the Y2Sc2AlN5(110) surface (C2/m, No. 12) (12.1 Å film) was studied in LDA, where its calculated smallest direct gap equals 0.778 eV.